- Cr1 Ga1 S3 [P3c1]: r²SCAN+rVV10 (remark: the magnetic order is undecided) net magnetic moment 0.60 μB per atom
- SrCa2O3 [P-3m1]: r²SCAN formation energy -3.12 eV per atom
- Mo2 O12 V2 W1 [P21/c]: r²SCAN+rVV10 formation energy -2.31 eV per atom
- H4 P2 Sr3 [Pna21]: derived from HSE06, and from the study of doping limits (r²SCAN+rVV10, against HSE06's band edges) span between the two doping limits 0.84 eV
- AgCuHgSnS4 [I-4]: HSE06 formation energy -0.36 eV per atom
- Al2 Mn1 Sc1 Si1 Zr1 [Cmc21]: r²SCAN largest atomic moment 3.26 μB, magnetisation 0.00 T, size of the spin polarisation at Fermi level 0.00 %, lead of parallel spins over the best other order -145 meV per magnetic atom
- C6 Cl6 Na1 Sc7 Ta2 [C2/m]: r²SCAN density 4.55 g/cm³, cohesive energy 6.01 eV/atom, states at Fermi level 0.131 per eV per atom
- Cs2Pd4In3Ge2 [P-3m1], no spin: r²SCAN+rVV10 formation energy -0.43 eV per atom